potassium peroxide (space group Cmce, No. 64) by HSE06 -> calculated smallest direct gap 4.24 eV, calculated SOC-corrected band gap 4.12 eV
LiPt(SO4)2 (space group C2/m, No. 12) by HSE06 -> calculated smallest direct gap 2.63 eV